HSE06 ΔSCF on r2SCAN+rVV10 geometries predicts that a C atom (in C6H16N2Zr; bonded to 2 H, N and C; one of 2 alike) of the adsorbed product of the step O-H* + O-Zr(NEtMe)3* → (O)2Zr(NEtMe)2* + HNEtMe (earlier: Zr(NEtMe)4 binds at O-H and loses NEtMe as HNEtMe) on amorphous SiO2 surface with OH at an areal density of 4.1 nm⁻² (coverage 0.69 × 10¹⁴ cm⁻²) (remark: its lab check passed, but had no case like this; one small patch, and a learned potential made the glass; the surface is metastable, as it has a lower form; the product may have lower forms) has a binding energy E_b of the carbon 1s level with respect to the vacuum level of the surface without adsorbates (calibrated to one measured line) of 291.03 eV.

r2SCAN+rVV10 on r2SCAN geometries predicts that one impact of a neutral 25 eV Ar atom on fluorinated monoclinic HfO2(-111), with 18.3 F per nm², after adding 6.1 HF per nm² (perpendicular impact, aimed 1.12 Å laterally from a H atom 2.2 Å beneath the top and 0.58 Å from an O atom 2.9 Å beneath the top, 0 K slab, at the instant of greatest force on the projectile) (remark: not checked against measurements; one trajectory, not a mean) has a potential energy relative to the slab at rest and the projectile at infinity of 7.78 eV.